Calculated properties

compound; symmetry; case; theory; remark; result
Li2Si; R-3m; r2SCAN structure; r²SCAN; -; mean Fermi velocity 8.11 ×10⁵ m/s
4H-SiC; -; Fe interstitial, in its lowest form at each charge; HSE06; not checked against measurements; "lowest principal value of the elastic dipole (positive if it expands the crystal) (charge 0) 12.2 eV; middle principal value of the elastic dipole (positive if it expands the crystal) (charge 0) 14.9 eV; highest principal value of the elastic dipole (positive if it expands the crystal) (charge 0) 14.9 eV"
Pca2₁ ZrO2 with 12.5% Sc on cation sites and 6.25% F on anion sites; -; stress-free, one quasi-random Zr28Sc4O60F4 cell, single domain, axis 1 the long one and 3 along the polarization as counted from fluorite; PBEsol; not checked against measurements; "elastic constant C11 351 GPa; elastic constant C22 358 GPa; elastic constant C33 356 GPa; elastic constant C23 122 GPa; elastic constant C13 104 GPa; elastic constant C12 137 GPa"
HfSiO4; I41/amd; vacancy of Hf, charge +2, spin 1, about C2 symmetry, nucleus: O with 1 Si at 1.63 Å and 2 Hf at 2.12 to 2.33 Å, 2.65 Å from the atom with the most spin, mean of 2 alike; PBEsol on HSE06 geometries; the state is in doubt; "isotropic ¹⁷O hyperfine coupling a -2.91 MHz; axial ¹⁷O hyperfine coupling b (A∥ = a + 2b) -5.60 MHz; quadrupole coupling eQVzz/h of ¹⁷O 2.66 MHz; net spin on the atom (in its Voronoi cell) 0.068 electrons"
monoclinic HfO2; -; Ir interstitial, net spin 1 μB at charge 0 and 0 μB at charge -1, in a metastable form at charge -1; DD-r²SCAN + one-dimensional multiphonon theory with HSE06 coupling; "one charge is never the lowest (negative U); from an extrapolated curve; near or past the s-wave limit, so it only shows fast capture; such values missed their lab check badly, and real capture can be far faster"; direct multiphonon capture cross-section at 300 K (electron capture at charge 0) 1.3e-14 cm²
non-crystalline Al2O3 with 7.2 surface OH groups per square nanometer; -; "reaction O-H* + MoF6 → O-MoF5* + HF at a full inhibitor layer of acetic acid (bound by AcOH + OH* → C2H3O2* + H2O; 5.4 per nm²), 1.11 nm² cell, gas at 10 Pa"; transition-state theory on r²SCAN+rVV10; "not checked against measurements; from a constrained structure, not a true saddle; one patch of a glass that a learned potential made; the constraint may raise the top; the reference layer relaxed to a lower form; the slab has a lower form; the true top may be higher; with estimated vibrations"; "log10 of the net rate per site in s⁻¹, ignoring competing reactions (250 °C) -23.0; log10 of the net rate per site in s⁻¹, ignoring competing reactions (400 °C) -18.2; log10 of the net rate per site in s⁻¹, ignoring competing reactions (550 °C) -15.0"
TiAlN2; I4_1/amd; one F atom captured by the N monovacancy, F next to 3 Al and 3 Ti, including the vacancy's formation, F taken from F2 gas, removed N referred to the pure element; r²SCAN+rVV10 on rescaled r²SCAN geometries; not checked against measurements; "solution energy (without zero-point energy) 0.27 eV; solution energy (with zero-point energy from r2SCAN) 0.29 eV"
GaAs; -; O interstitial, neutral; r²SCAN; its structure depends on the supercell's size; "distance from O to As (the nearest As) 1.76 Å; distance from O to Ga (the nearest Ga) 1.84 Å; distance from O to Ga (the 2nd nearest Ga) 2.90 Å; distance from O to As (the 2nd nearest As) 2.92 Å; distance from O to Ga (the 3rd nearest Ga) 3.20 Å"